Computed values

Compound & Symmetry & System & Method & Result \\
\hline
WTaSe$_{3}$Te & No. 156 & - & r2SCAN+rVV10 & density of states within about 0.4 eV of the Fermi level 0.387 states/eV per atom \\
ZrSn3S6Te2 & Cm & - & r2SCAN & density of states within about 0.4 eV of the Fermi level 0.171 states/eV per atom \\
MgCrO3 & R-3 & Ga substituting for Cr, 1 in 8 & r2SCAN+rVV10 & density of states within about 0.4 eV of the Fermi level 0.254 states/eV per atom; spin polarisation near the Fermi level 100 %; net spin moment of the cell 13 μB; largest spin moment on one atom 1.718 μB \\
TiW$_{3}$Ta$_{2}$C$_{6}$ & No. 99 & substitutional Ge on the C site (Ge$_\text{C}$) (next to 4 Ta and 2 W), 1 in 24 & BEEF-vdW & density of states within about 0.4 eV of the Fermi level 0.385 states/eV per atom \\
Bi$_{4}$SnLa$_{8}$Te$_{3}$ & No. 166 & substitutional Mo on the Bi site (Mo$_\text{Bi}$) (site 1 of 2), 1 in 8 & r2SCAN & density of states within about 0.4 eV of the Fermi level 0.409 states/eV per atom \\
W$_{3}$Ta$_{4}$ & No. 166 & substitutional Zr on the Ta site (Zr$_\text{Ta}$) (next to 4 Ta and 4 W), 1 in 16 & AM05 & density of states within about 0.4 eV of the Fermi level 0.876 states/eV per atom \\
Ba5Bi2P & P-1 & Pb substituting for Bi, 1 in 8 & r2SCAN & density of states within about 0.4 eV of the Fermi level 0.511 states/eV per atom \\
CaAu2In & P63/mmc & - & BEEF-vdW & density of states within about 0.4 eV of the Fermi level 0.432 states/eV per atom \\